Calculated properties

crystal	space group	system	method	remark	result
CdClI	P21/m	sheet, 2 layers	HSE06+D3	-	calculated minimum direct energy gap 3.745 eV
K2PbSn2Se4	C2/m	-	evGW0@PBEsol	-	calculated widest DOS gap near the Fermi level EF 1.231 eV; calculated HOMO-LUMO energy gap ΔEHL 1.231 eV
TiIrAl2	-	(100) film, about 8 Å thick, with Pt for the outermost Al	r²SCAN	-	DOS near EF (about ±0.2 eV) 0.463 states/eV per atom
CoO8Cl2	R-3	2D sheet, 2 monolayers	r2SCAN+rVV10	-	energy of cleavage 0.2 J/m2
Ba2NiO4	I4/mmm	(001) surface, 6.4 Å film	LDA	-	DOS near EF (about ±0.2 eV) 0.987 states/eV per atom
merenskyite (palladium ditelluride)	-	substitutional iridium impurity at the palladium site (Ir_Pd), 11.1% Ir-doped	optPBE-vdW	-	DOS near EF (about ±0.4 eV) 0.502 states/eV per atom
CaAuSb	-	(10-10) film, about 8 Å thick, with Ag for the outermost Au	PBEsol	-	ionization energy 4.1 eV
Zn2Ge2SbP3	C2	-	AM05	doubtful	electron band mass 0.08 mₑ
MgCdZnS3	P63mc	(10-10) face, 6.9 Å thin film	HSE06	-	average nearest-neighbor distance 2.306 Å; separation of the film's two opposite outermost atomic planes 6.482 Å; shortest interatomic distance 2.150 Å
Y4Sn3Si5	C2	-	HISS	-	average volume per atom 23 Å^3/atom
Ti4AlCN2	P63/mmc	P substituting for N, 25% P	AM05	-	DOS near EF (about ±0.4 eV) 0.443 states/eV per atom
CaCuO2	Cmcm	-	PBEsol	-	average volume per atom 12 Å^3/atom
Hf3Zr7Ga3Sb3	P-62m	-	HSE06	-	DOS near EF (about ±0.4 eV) 0.432 states/eV per atom
MgNi4Ag4	I4/mmm	-	WC	doubtful: it includes the strain energy of another functional's geometry	formation enthalpy 0.1 eV/atom
Sr2Pd2Ga	-	(100) film, about 10 Å thick (on the ordered crystal's own axes), with Eu for the outermost Sr	r²SCAN	-	magnetic moment per atom 1.4 Bohr magnetons per atom
V2IrRh5	Amm2	-	HSE12s	-	average volume per atom 13 Å^3/atom
Cs2MoOBr5	I4mm	(100) face, 15.0 Å thin film	HSE06	-	magnetic moment per atom 0.1 Bohr magnetons per atom
In3P2As	Pmn21	-	TASK	-	electron band mass 0.08 mₑ
HfP2S6	Fdd2	substitutional tellurium impurity at the phosphorus site (Te_P), 1 of 8 replaced	r²SCAN	-	ΔE_sub 2.7 eV
CoPd2Ni4	R3m	(11-20) face, 6.4 Å thin film	EAM (force field)	-	surface energy σ 1.8 J/m2
TiIrAl3	Pm-3m	neutral vacant titanium site (Va_Ti), 30 atoms per supercell, pure elements as reference	PBEsol	-	ΔEf -0.3 eV
Ti3FeRh2	P4/mmm	(110) surface, 6.2 Å film	r²SCAN	-	work function φ 4.4 eV
Y2Ag2MgGa2	C2/m	-	r²SCAN	-	calculated energy band gap 0.0 eV
Ba3SrIr4	Pm	-	optB88-vdW	doubtful: it includes the strain energy of another functional's geometry	E_mix (ref. BaIr and SrIr, both Pnma) 4.232 meV per atom
Y3AlSe2	Immm	-	PBEsol	without LO-TO splitting	highest-frequency Γ mode without LO–TO splitting 301 cm⁻¹
In5GaTe4Se2	P3m1	neutral vacant selenium site (Va_Se) (next to 6 In), 36 atoms per supercell, pure elements as reference	SevenNet-l3i5 (machine-learned potential)	-	ΔEf 1.3 eV
In3Al5P8	R3m	substitutional titanium impurity at the aluminum site (Ti_Al) (site 4 of 5), 1 of 20 replaced	PBEsol	-	ΔE_sub 0.9 eV
TiFe4Zn	F-43m	-	LDA	doubtful	DOS near EF (about ±0.4 eV) 0.886 states/eV per atom; degree of spin polarisation around EF -18.60 %; maximum site-projected spin moment 1.904 μ_B
GaAlP2	R-3m	(11-20) surface, 5.8 Å film	LDA	doubtful: it includes the strain energy of another functional's geometry	surface energy σ 1.1 J/m2
SnPt4S3Se7	P3m1	-	rVV10	-	DOS near EF (about ±0.4 eV) 0.233 states/eV per atom
Al6BP7	R3m	neutral P vacancy (site 4 of 7), 56-atom cell, from the pure elements	SCAN+rVV10	doubtful: it includes the strain energy of another functional's geometry	ΔEf 4.5 eV
In2GaAlTe4	I-42m	(100) face, 8.3 Å thin film	PBEsol	-	ionization energy 5.0 eV